Simulation summary

DFT (PBEsol) gives the (001) surface of Rb2SbF5 [Cmcm] (10.2 Å film) an ionization energy of 6.04 eV.